Compound, Space group, Functional, Result
Ru₃Si, P4/mmm, r²SCAN, ε_2^inter(0.5 eV) 70; ε_2^inter(0.75 eV) 60; ε_2^inter(1 eV) 61; ε_2^inter(1.25 eV) 54; ε_2^inter(1.5 eV) 46; ε_2^inter(2 eV) 25
La₂AgIn₇, P4mm, r²SCAN, ε_2^inter(0.5 eV) 85; ε_2^inter(0.75 eV) 62; ε_2^inter(1 eV) 52; ε_2^inter(1.25 eV) 37; ε_2^inter(1.5 eV) 33; ε_2^inter(2 eV) 28
HfPtSi2, Cmcm, r²SCAN, ε_2^inter(3 eV) 14; ε_2^inter(5 eV) 9.5
AgIn₃Sn, Fmmm, r²SCAN, ε_2^inter(0.5 eV) 207; ε_2^inter(0.75 eV) 120; ε_2^inter(1 eV) 79; ε_2^inter(1.25 eV) 52; ε_2^inter(1.5 eV) 36; ε_2^inter(2 eV) 17
Sr₂MgPd₄Ge₃, P4̄m2, r²SCAN, ε_2^inter(3 eV) 6.1; ε_2^inter(5 eV) 5.3
Ba₂Pd₆ZnGa, C2/m, r²SCAN, ε_2^inter(3 eV) 12; ε_2^inter(5 eV) 4.3
Ni₃Ge₂, Pmma, r²SCAN, ε_2^inter(3 eV) 9.9; ε_2^inter(5 eV) 13
NaSrAg2Te4, I4mm, r2SCAN+rVV10, ε_2^inter(0.5 eV) 21; ε_2^inter(0.75 eV) 5.7; ε_2^inter(1 eV) 2.6; ε_2^inter(1.25 eV) 1.5; ε_2^inter(1.5 eV) 0.99; ε_2^inter(2 eV) 0.90